Simulation summary

At the HSE06@PBE level, the (11-20) face of Br3Cs2Na [P-3m1, no. 164] (4.7 Å film) shows a computed energy gap of 5.16 eV.

At the GGA-PBEsol level, Ag3Au2CuSn6 [R-3, no. 148] shows a heat of formation of -0.09 eV/atom.